otherwise hydrogen-terminated Si(110) surface, band of the Ge-H stretch of GeH bonded to Ge and two Si (one mode per cell) at the reacting site after the step SiH4(g) → SiH3* + H* (at two bonded surface atoms (bare Ge and bare Ge)), in-plane cell area of 1.3 nm²
functional: r2SCAN+rVV10
remark: not checked against measurements; this method's intensities are noisy on Si and Ge, and weak ones by twofold or more; the product may have lower forms
IR band intensity per simulation cell (electric field along the surface normal): 12 km/mol

surface-hydroxylated α-Al2O3(0001) with bridge-bonded OH at an areal density of 15.3 nm⁻², band of the antisymmetric C-H stretch of CH3 bonded to N (the higher in wavenumber of 2 such; 2 modes per cell) at the reacting site after the step O-H* + SiMe2(NMe2)2 → O-SiMe2(NMe2)* + HNMe2, in-plane cell area of 1.4 nm²
functional: DFT-PBEsol
remark: not checked against measurements; the product may have lower forms; rough, from few k-points
IIR per cell (in-plane, x + y): 13 km/mol

β-Si3N4(0001) with 6.0 NH2 and 6.0 NH per nm², band of the N-H stretch of weakly hydrogen-bonded NH bonded to two Si (2 modes per cell) at the reacting site before the step N-H* + Si(nPr)Cl3 → N-Si(nPr)Cl2* + HCl, 1.5 nm² cell
functional: DFT-PBEsol
remark: not checked against measurements
IR band intensity per simulation cell (electric field along the surface normal): 37 km/mol

low-cristobalite SiO2(101) (single-silanol coverage: 4.9 nm⁻²), band of the rock of CH3 bonded to C (the lower in wavenumber of 2 such; 2 modes per cell) at the reacting site after the step O-H* + Hf(MeCp)2Me(OMe) → O-Hf(MeCp)2(OMe)* + CH4, in-plane cell area of 1.6 nm²
functional: r2SCAN+rVV10
remark: not checked against measurements; the product may have lower forms
IR band intensity per simulation cell (electric field along the surface normal): 0.2 km/mol

hydroxylated m-HfO2(001) surface at a bridging OH coverage of 7.6 nm⁻², band of the Hf-Cl stretch of Cl bonded to Hf (2 modes per cell) at the reacting site after the step O-H* + HfCl4 → O-HfCl3* + HCl, in-plane cell area of 1.1 nm²
functional: r2SCAN+rVV10
remark: not checked against measurements; the product may have lower forms
IR band intensity per simulation cell (electric field along the surface normal): 22 km/mol

hydroxylated wurtzite ZnO(0001) slab carrying 5.6 bridging OH groups per square nanometer, band of the antisymmetric Si-C stretch of CH3 bonded to Si (mixed with the rock of CH3 bonded to Si; one mode per cell) at the reacting site after the step O-H* + SiMe3(NMe2) → O-SiMe3* + HNMe2, in-plane cell area of 1.1 nm²
functional: DFT-PBEsol
remark: not checked against measurements; the slab has an unscreened polarization field; the product may have lower forms
IR band intensity per simulation cell (electric field along the surface normal): 0.1 km/mol

Ge(100)-(2×1):H,OH (one of each per dimer, OH at the same end of every dimer in a row), band of the skeletal bend at N bonded to two C and Hf (mixed with the skeletal bend at Hf bonded to three N and O; rock of CH3 bonded to C; 2 modes per cell) at the reacting site after the step O-H* + Hf(NEtMe)4 → O-Hf(NEtMe)3* + HNEtMe, in-plane cell area of 1.3 nm²
functional: DFT-PBEsol
remark: not checked against measurements; the product may have lower forms; rough, from few k-points
IIR per cell (in-plane, x + y): 47 km/mol

AlN(10-10), with one NH2 on each top Al and one H on each top N, band of the antisymmetric Al-N stretch of NH bonded to three Al (mixed with the skeletal bend at NH bonded to three Al; one mode per cell) at the reacting site after the step N-H* + Hf(NEtMe)4 → N-Hf(NEtMe)3* + HNEtMe, 0.9 nm² cell
functional: DFT-PBEsol
remark: not checked against measurements; the product may have lower forms; rough, from few k-points
IIR per cell (in-plane, x + y): 230 km/mol